compound; space group; system; theory; remark; result
zincblende Si0.5Ge0.5; -; F at an interstitial site complexed with the Ge vacancy, an ordered alloy, charge -2, spin 1/2, about Cs symmetry, nucleus: Si with 4 Ge at 2.39 to 2.41 Å, 2.39 Å from the atom with the most spin, mean of 2 alike; PBEsol on HSE06 geometries; -; spin density integrated over the atom's Voronoi cell 0.028 electrons
F on O's site in a stack of amorphous HfO2 and amorphous SiO2 between TiN(001) electrodes with 1.7 more O per nm²; -; 2.1 Å from the electrode's outer plane at interface 1 (with the amorphous HfO2), at a site bonded to 2 Hf + 1 Ti, 8.6×10¹³ per cm²; HSE06 hybrid DFT; one site in one model; "defect-induced gain in Bader electrons of the electrode 0.47; Bader charge of the F atom -0.81 e"
hydroxylated rutile SnO2(110), with 4.7 terminal OH and 4.7 bridging OH per nm²; -; reaction O-H* + SnI4 → O-SnI3* + HI (first ligand exchange), 1.29 nm² cell; r2SCAN+rVV10; "this method missed its lab check on barriers; a higher saddle may lie on the way; no saddle was found; other bonds change too; sensitive to the slab's thickness"; activation barrier relative to the adsorbed state 1.13 eV
second transition state in the aqueous cleavage of the Si-O bond of Si((CH2)3NH2)(OH)2-OSiH3 (a cluster model of a low-k film or a silane's monolayer) by water; -; "3 further explicit waters, in pure water, associative path; at this point: H transfer"; B3LYP-D4/C-PCM; -; "Si(central)–O(leaving) bond length 1.749 Å; imaginary-mode frequency νi (magnitude) 473 cm⁻¹"
one Ta atom on free-standing single-layer 1H-MoS2 with a lone substitutional Nb on one Mo position; -; at the site with the largest binding energy; r2SCAN+rVV10; a lower state that displaces an atom of the sheet isn't counted; minimum Ta–Nb separation 3.01 Å
reaction Rh(CH2CHCH2)3(g) + Al(C2H5)3(g) → RhAl(s) + 5/2 CH3CHCH2(g) + 15/4 C2H4(g); -; -; r2SCAN+rVV10//rev-vdW-DF2; this method missed its lab check, putting depositions too far uphill; "E_elec(products) − E_elec(reactants) -0.95 eV; reaction free energy ΔG(T = 200 °C, pi = 1 bar for each gas) -4.29 eV; reaction free energy ΔG(T = 300 °C, pi = 1 bar for each gas) -4.93 eV; reaction free energy ΔG(T = 400 °C, pi = 1 bar for each gas) -5.56 eV"
LuB2C; Pbam; r2SCAN structure, axes c < a < b; HSE06 hybrid DFT; -; "ballistic conductance per unit area across the (001) plane 0.522 ×10¹⁵ S/m²; ballistic conductance per unit area across the (100) plane 0.351 ×10¹⁵ S/m²; ballistic conductance per unit area across the (010) plane 0.301 ×10¹⁵ S/m²; ballistic conductance per unit area across the (110) plane 0.361 ×10¹⁵ S/m²; ballistic conductance per unit area across the (101) plane 0.486 ×10¹⁵ S/m²; ballistic conductance per unit area across the (011) plane 0.479 ×10¹⁵ S/m²"
V_O defect in amorphous InGaZnO4 generated with a cooling rate of 270 K/ps; -; averaged over 5 sites whose O site has 2 In and 1 Ga neighbours; HSE06 hybrid DFT; "a learned potential made the glass; not checked against measurements; the RPA puts such levels lower in energy; some of its traps are shallow in r2SCAN, and may ionise in a larger cell"; "(2+/0) charge transition level below the CBM 0.15 eV; depth of the +2/0 charge-transition level below the conduction-band minimum, same site for both charge states 0.31 eV"
O-site N dopant in amorphous InGaZnO (In/Ga/Zn = 3/1/2); -; O site coordinated by one Ga (1.85 Å), two Zn (2.02, 2.05 Å) and one In (2.11 Å) in the pristine host; r2SCAN meta-GGA; "a learned potential made the glass; not checked against measurements, and a related check on crystals missed; a single hole may be bound too weakly; one site in one model; includes a lasting rearrangement of the glass"; effective U parameter (correlation energy) -0.24 eV
ordered Ga0.125Al0.875N; Cm, monoclinic; Fe atom occupying an Al lattice site, chemically ordered alloy, 2a site, 4 N neighbors, mean bond length 1.90 Å; DD-RSH-CAM; -; "nearest-neighbour distance dNN of Fe (neighbour: N), charge +1 1.93 Å; displacement of Fe from the lattice site in charge state +1 0.05 Å; nearest-neighbour distance dNN of Fe (neighbour: N), charge 0 1.96 Å; displacement of Fe from the lattice site in charge state 0 0.01 Å; nearest-neighbour distance dNN of Fe (neighbour: N), charge -1 2.05 Å; displacement of Fe from the lattice site in charge state -1 0.01 Å"
gaseous benzenethiol (PhSH); -; "C atom (bonded to H and 2 C; C-C 1.39 Å; the higher in binding energy of 2 such; one of 2 alike), single molecule in vacuum"; HSE06 ΔSCF on r2SCAN+rVV10 geometries; -; "C 1s BE (vs. E_vac, one-point calibration to experiment) 290.42 eV; C 1s CLS relative to C coordinated to 4 H in an isolated CH4 molecule -0.42 eV"
the reaction CH3CC* → CH2CC* + H* on N-terminated ε-TaN(10-11); -; -; harmonic transition-state theory on r2SCAN+rVV10//rev-vdW-DF2; the same calculation in rev-vdW-DF2 missed its lab check on barriers; "lg(k_fwd/s⁻¹) at 200 °C 7.6; lg(k_fwd/s⁻¹) at 300 °C 8.6; lg(k_fwd/s⁻¹) at 400 °C 9.3; common logarithm of the rate constant of the back reaction in s⁻¹ per site, at 300 °C and unit coverages 1.0"
corundum (Al2O3); -; Bi atom occupying an Al lattice site, direction-averaged value for charge-neutral defects; HSE06 (partly with r2SCAN force constants) + T-matrix and Boltzmann transport; "the same calculation in r2SCAN missed its lab check; may not be converged in the phonon mesh"; "n_defect for a 10% reduction in κL at 300 K 1.2e+19 cm^-3; n_defect for a 50% reduction in κL at 300 K 1.9e+20 cm^-3"
amorphous ternary oxide containing indium and gallium in a mole ratio of 3 to 1; -; "O atom (bonded to 2 In and 1 Ga; 2.90 Å from the defect) at an O vacancy (charge +2; the missing O was bonded to 3 In and 1 Ga; nearest metals In at 2.2 Å, Ga at 2.3 Å, In at 2.3 Å, In at 2.8 Å and Ga at 3.1 Å)"; r2SCAN meta-GGA; "such values missed their lab check; a learned potential made the glass"; "¹⁷O quadrupolar coupling constant C_Q 5.58 MHz; EFG asymmetry parameter η 0.70"
overall ALD reaction MoBr4(g) + 2 HCHO(g) → Mo(s) + 2 CO(g) + 4 HBr(g); -; -; rev-vdW-DF2; this method missed its lab check, putting depositions too far uphill; "E_elec(products) − E_elec(reactants) 1.65 eV; reaction free energy ΔG(T = 200 °C, pi = 1 bar for each gas) -0.53 eV; reaction free energy ΔG(T = 300 °C, pi = 1 bar for each gas) -0.91 eV; reaction free energy ΔG(T = 400 °C, pi = 1 bar for each gas) -1.28 eV"
gaseous CF3COMe⁺; -; doublet, cation of: 1,1,1-trifluoroacetone; ωB97X-D3(BJ); -; "total Hirshfeld charge of the CH3 moiety 0.32 e; minimum q_Hirshfeld over C atoms not bonded to H 0.24 e; highest Hirshfeld net atomic charge on one carbon with no bonded hydrogen neighbours 0.32 e; Hirshfeld partial charge on oxygen 0.03 e; Hirshfeld partial charge on each fluorine atom 0.03 e; Hirshfeld spin population on the CH3 group 0.09"
cleavage of the Si–O bond in SiF3-OSi(CH3)3 (a model cluster for a silylated oxide or low-k dielectric) by aqueous HF2⁻; -; explicit solvation by 3 further H2O, 1 mol dm⁻³ etchant, associative mechanism as an alternative to the lowest route found; r2SCAN-D4/SMD//B3LYP-D4; "this method missed its lab check; rough, as a constrained structure stands in for a saddle"; ΔG‡(25 °C, largest rise from reactants or any earlier minimum) 27.8 kJ mol⁻¹
Ni2Al3; P-3m1, trigonal; F substituting for Ni in an off-center position; r2SCAN + defect scattering theory; not checked against measurements; "direction-averaged residual resistivity per atomic percent in the dilute limit 23.9 μΩ cm per at.%; dilute-limit defect resistivity per at.% for current along a 19.5 μΩ cm per at.%; residual resistivity increase per at.% of defects along [001], dilute limit 32.6 μΩ cm per at.%"
GaN; P63mc; wurtzite structure, in shear on (11-22) along [11-2-3], other stresses relaxed; r2SCAN meta-GGA; -; "elastic strain energy per atom at a shear strain of 1.4% 0.9 meV atom⁻¹; elastic strain energy per atom at a shear strain of 3.5% 5.5 meV atom⁻¹; elastic strain energy per atom at a shear strain of 7% 22.3 meV atom⁻¹; elastic strain energy per atom at a shear strain of 10.5% 50.1 meV atom⁻¹; elastic strain energy per atom at a shear strain of 14% 87.8 meV atom⁻¹; elastic strain energy per atom at a shear strain of 17.5% 134.1 meV atom⁻¹"
gas-phase reaction SbMe3 + HF → SbMe2F + CH4; -; -; transition-state theory on r2SCAN-D4//PBE0-D3(BJ); "not checked against measurements; the barrier from the reactants' complex may be much higher"; "decadic logarithm of the rate per molecule (s⁻¹) at T = 200 °C with 100 Pa of the co-reactant -8.6; decadic logarithm of the rate per molecule (s⁻¹) at T = 300 °C with 100 Pa of the co-reactant -6.5; decadic logarithm of the rate per molecule (s⁻¹) at T = 400 °C with 100 Pa of the co-reactant -5.0"
nonpolar orthorhombic Pbcn polymorph of HfO2 at an Ti cation fraction of 3.12%; -; stress-free, Hf31TiO64 SQS supercell, one configuration; DFT-LDA; not checked against measurements; calculated energy band gap (counting any defect levels) 3.66 eV
gaseous Cu(C7H10)(tfac) (C7H10 has SMILES C=C(C)C#CCC); -; from the crystal with space group P-1, 2 formula units per primitive cell; rev-vdW-DF2; -; "molecular dipole moment 3.40 D; harmonic wavenumber of the lowest-frequency vibrational mode 21 cm⁻¹; average copper–oxygen bond length 1.933 Å; average copper–carbon bond length 1.936 Å"
diamond-cubic Ge; Fd-3m, cubic; H at an interstitial site complexed with a vacancy, at the measured lattice, charge -1, atom: Ge with 1 H at 1.54 Å and 3 Ge at 2.43 to 2.44 Å, 1.5 Å from the defect; r2SCAN meta-GGA; the ground state's spin is unsure; "ground-state partial charge on germanium from Bader analysis 0.25 e; Δq_Bader(Ge) relative to the pristine bulk 0.25 e"
(101)-oriented α-cristobalite SiO2 with 4.9 single surface silanol groups per square nanometer; -; "etch step (*O)2HfF2 + H2O(g) → (*O)HfF2(OH) + *OH (H2O breaking the Hf-O back bond; once the site has reacted with 1 HF; Hf in place of the reacting Si atom; the site also has a dative bond to *OH), periodic slab with a lateral area of 1.63 nm²"; HSE06-D3(BJ)//r2SCAN+rVV10; not checked against measurements; "adsorption energy E_ads before reaction (negative = exothermic) -0.90 eV; reaction energy from separated reactants to product 0.03 eV"
SiCl2F2 adsorbate on a Si/Ti-terminated (131) slab of C54-type TiSi2 (bulk axes a < b < c); -; -; r2SCAN+rVV10//rev-vdW-DF2; the same calculation in rev-vdW-DF2 missed its lab check; "adsorption energy ΔE_ads (exothermic negative) -0.77 eV; formation energy with HF(g), SiH4(g), HCl(g) and H2(g) as reference species -5.19 eV"
HfAl; Cmcm, orthorhombic; 0.2 at.% Al-rich; PBEsol + transition-state theory with r2SCAN vibrations; "the same calculation in r2SCAN missed its lab check on diffusion in compounds; a lower path may exist"; "activation energy for net-transport (non-tracer) diffusion of whole formula units along the b axis at 300 °C 4.12 eV; lg(D∥b/(cm²/s)) for net, non-tracer transport of complete formula units, T = 100 °C -57.4; lg(D∥b/(cm²/s)) for net, non-tracer transport of complete formula units, T = 300 °C -38.2; lg(D∥b/(cm²/s)) for net, non-tracer transport of complete formula units, T = 400 °C -32.8"
Si(110):H, one H on each top Si atom, after substituting Cl for 9.6 H per nm²; -; reaction H(surface) + HCl(g) → Cl(surface) + H2(g), lateral cell area of 1.25 nm²; rev-vdW-DF2//r2SCAN+rVV10; r2SCAN+rVV10 missed its lab check on metals; "mean energy of reaction for building up this coverage from zero -0.61 eV; average reaction energy from 7.2 per nm² to this coverage -0.32 eV"
Ca/Hf co-doped rocksalt AlN with 25% Ca and 25% Hf on the cation sites; -; stress-free, Al24Ca12Hf12N48 SQS supercell, one configuration; r2SCAN+rVV10; this method missed its lab check; ΔE relative to wurtzite 72.1 meV per formula unit
zincblende AlP; F-43m, cubic; Si atom occupying an Al lattice site; r2SCAN meta-GGA; -; "number of singly occupied orbitals in the +1 charge state 0.0; number of singly occupied orbitals in the 0 charge state 1"
a-Si3N4 with 4.3 NH2/nm² and 4.3 NH/nm²; -; "reaction [C5H7O2]* + HfCp(OMe)3 → OMe* + [C5H7O2]Hf(C5H5)(OMe)2 (HfCp(OMe)3 = (cyclopentadienyl)trimethoxohafnium) at a full inhibitor layer of acetylacetone (enol) (bound by Hacac + NH2* → C5H7O2* + NH3; 3.4 per nm²), less one molecule per cell,, lateral cell area: 1.16 nm²"; r2SCAN+rVV10; "an unconfirmed saddle; one patch of a glass that a learned potential made; the slab has a lower form"; "QTAIM charge of the reacting Si atom at the transition state 3.17 e; QTAIM charge of the reacting Hf atom at the transition state 2.58 e"
amorphous Ga2O3; -; "Ga atom (bonded to 5 O; to 4 O without the defect; 3.35 Å from the defect) at an O vacancy (charge +2; the missing O was bonded to 3 Ga; nearest metals Ga at 2.3 Å, Ga at 2.4 Å, Ga at 2.7 Å, Ga at 3.0 Å and Ga at 3.3 Å)"; HSE06 on r2SCAN geometries; "such values missed their lab check; a learned potential made the glass"; C_Q(⁷¹Ga) 18.3 MHz
4H-SiC; P6_3mc, hexagonal; C vacancy complexed with a P atom occupying a Si lattice site, 4H polytype, charge +2, spin 1/2, on the quasi-cubic site of C and the quasi-cubic site of Si, about C3v symmetry, nucleus: C with 1 P at 1.81 Å and 3 Si at 1.91 to 1.93 Å, 1.81 Å from the atom with the most spin, mean of 3 alike; DD-PBE0 on HSE06 geometries; -; "¹³C Fermi contact term a 20.5 MHz; ¹³C anisotropic hyperfine parameter b (A∥ = a + 2b) 5.21 MHz; spin density integrated over the atom's Voronoi cell 0.050 electrons"